With AFQMC, we obtain for ordered BeTe$_{0.25}$S$_{0.75}$ (No. 6) an atomisation energy per atom of 4.112 eV atom⁻¹. With AFQMC, we obtain for CsLi2F3 (I4/mmm) an atomisation energy per atom of 4.173 eV atom⁻¹. With AFQMC, we obtain for lithium iodide (No. 194) an atomisation energy per atom of 2.913 eV atom⁻¹. Measurements on LiI (Fm-3m) find a cohesive energy of 544 kJ/mol (sum over several changes of state). With AFQMC, we obtain for Cs2SrH4 (I4/mmm) an atomisation energy per atom of 2.212 eV atom⁻¹. With AFQMC, we obtain for ordered Cs$_{0.5}$K$_{0.5}$H (No. 160) an atomisation energy per atom of 1.808 eV atom⁻¹. Calculations on CsRbNaAlH$_{6}$ (No. 216) with AFQMC yield an atomisation energy per atom of 2.388 eV atom⁻¹. With AFQMC, we obtain for CaHN (No. 40) an atomisation energy per atom of 3.852 eV atom⁻¹. With AFQMC, we obtain for sodium gallate (No. 122) an atomisation energy per atom of 4.495 eV atom⁻¹. With AFQMC, we obtain for rubidium iodate (No. 160) an atomisation energy per atom of 3.097 eV atom⁻¹. Calculations on NaIF6 (R-3) with AFQMC yield an atomisation energy per atom of 2.778 eV atom⁻¹. Calculations on CdInPSe (R3m) with AFQMC yield an atomisation energy per atom of 2.994 eV atom⁻¹. Calculations on MgGeP2 (P-4m2) with AFQMC yield an atomisation energy per atom of 3.486 eV atom⁻¹. Calculations on wurtzite CdS (P63mc) with AFQMC yield an atomisation energy per atom of 2.879 eV atom⁻¹. As measured, it has a cohesive energy of 132 kcal/mol. Calculations on the barium gold arsenide Ba$_{2}$AuAs (No. 225) with AFQMC yield an atomisation energy per atom of 3.623 eV atom⁻¹. With AFQMC, we obtain for POF (No. 4) an atomisation energy per atom of 4.364 eV atom⁻¹. With AFQMC, we obtain for SrGeTeO$_{6}$ (No. 149) an atomisation energy per atom of 4.724 eV atom⁻¹. Calculations on the potassium gallium hydride K$_{2}$GaH$_{5}$ (No. 123) with AFQMC yield an atomisation energy per atom of 2.209 eV atom⁻¹. With AFQMC, we obtain for SrO2 (Cmcm) an atomisation energy per atom of 4.437 eV atom⁻¹. Calculations on KNaMg2P2 (P4mm) with AFQMC yield an atomisation energy per atom of 2.777 eV atom⁻¹. With AFQMC, we obtain for KClF$_{2}$ (No. 12) an atomisation energy per atom of 2.725 eV atom⁻¹. Calculations on Li2RbF3 (No. 71) with AFQMC yield an atomisation energy per atom of 4.221 eV atom⁻¹. With AFQMC, we obtain for CdInPS (No. 160) an atomisation energy per atom of 3.133 eV atom⁻¹. Calculations on LiSbO2 (C2/c) with AFQMC yield an atomisation energy per atom of 4.186 eV atom⁻¹. With AFQMC, we obtain for zinc cyanamide (No. 166) an atomisation energy per atom of 4.711 eV atom⁻¹.